DFT results

monoclinic Sb₄O₅Br₂ (space group P2₁/c) by r²SCAN+rVV10 -> depth of the self-trapped hole's level 0.83 eV, hole self-trapping energy 0.072 eV
orthorhombic sodium copper chloride Na₃CuCl₄ (space group Pmn2₁) by r²SCAN -> depth of the self-trapped hole's level 1.20 eV, hole self-trapping energy 0.58 eV
alpha-quartz-type GaAsO₄ by r²SCAN -> depth of the self-trapped hole's level 2.17 eV, hole self-trapping energy 0.88 eV
orthorhombic strontium zinc oxide SrZnO₂ (space group Pnma) by r²SCAN -> depth of the self-trapped hole's level 0.65 eV, hole self-trapping energy 0.21 eV
monoclinic yttrium tantalum oxide YTa₃O₉ (space group P2₁/m) by r²SCAN -> depth of the self-trapped hole's level 2.37 eV, hole self-trapping energy 1.018 eV
monoclinic CaAsS₃ (space group P2₁/c) by r²SCAN+rVV10 -> depth of the self-trapped hole's level 0.67 eV, hole self-trapping energy 0.23 eV
triclinic Li₄P₂O₇ (space group P1̄) by r²SCAN -> depth of the self-trapped hole's level 3.26 eV, hole self-trapping energy 1.345 eV
orthorhombic Ta₂Bi₂SrO₉ (space group Cmc2₁) by r²SCAN -> depth of the self-trapped hole's level 1.78 eV, hole self-trapping energy 0.62 eV
orthorhombic AlO₃H₃ (space group P2₁2₁2₁) by r²SCAN -> depth of the self-trapped hole's level 3.81 eV, hole self-trapping energy 1.357 eV
cubic In₄SiS₄ (space group Pa3̄) by r²SCAN -> depth of the self-trapped hole's level 0.49 eV, hole self-trapping energy 0.07 eV
monoclinic potassium zinc oxide K₂Zn₂O₃ (space group P2₁/c) by r²SCAN -> depth of the self-trapped hole's level 0.81 eV, hole self-trapping energy 0.166 eV
Sr2GaO3Br (space group P4/nmm) by r²SCAN+rVV10 -> depth of the self-trapped hole's level 0.99 eV, hole self-trapping energy 0.34 eV, depth of the level of a hole self-trapped on O 0.99 eV
trigonal rubidium hafnium fluoride Rb₂HfF₆ (space group P3̄m1) by r²SCAN -> depth of the self-trapped hole's level 5.01 eV, hole self-trapping energy 1.93 eV
monoclinic CaTe₃O₈ (space group C2/c) by r²SCAN -> depth of the self-trapped hole's level 1.27 eV, hole self-trapping energy 0.41 eV, depth of the level of a hole self-trapped on O 0.00 eV
orthorhombic KOCN (space group Ima2) by r²SCAN -> depth of the self-trapped hole's level 1.83 eV, hole self-trapping energy 0.73 eV
MgGa2O4 (space group P21/c) by r²SCAN -> depth of the self-trapped hole's level 2.25 eV, hole self-trapping energy 0.957 eV